Calculated properties

compound & system & theory & Bader charge of the Li atom in charge state +1 [e] & Bader charge of the Li atom in charge state -1 [e] & Bader charge of the Li atom in charge state -3 [e] \\
\hline
CdI2-type HfS2 & substitutional Li impurity at the Hf site & r2SCAN+rVV10 & 0.87 & 0.88 & 0.89 \\